Computed values

Q: What does HSE06 on r2SCAN geometries give for an In atom (neighbours O at 2.05, 2.11, 2.13, 2.14 and 2.23 Å; nearest metal Zn at 2.94 Å; 4.37 Å from the defect) at an O vacancy holding one H (charge 0; as H on metal; the missing O was bonded to 2 In, 1 Ga and 1 Zn; nearest metals In at 1.9 Å, In at 2.5 Å, Zn at 2.6 Å, Ga at 2.9 Å and Zn at 3.4 Å) in low-density a-InGaZnO4 model with ρ = 4.75 g·cm⁻³ (remark: a learned potential made the glass; it may ionize in a larger cell; this form is never the stable one in HSE06)?
A: The integrated s spin density within the atom's PAW sphere is 0.005 electrons, the p spin population ρ_p inside the atom's PAW sphere is 0.000 electrons and the atomic d spin population ρ_d within the PAW radius is 0.000 electrons.